DFT results

## AlIn4P4As (#44), +3% equibiaxial strain in (010)
LDA results
theoretical smallest direct gap: 0.189 eV

## Pd2VTa (#99)
r²SCAN+rVV10 results
volume: 15.1 Å³/atom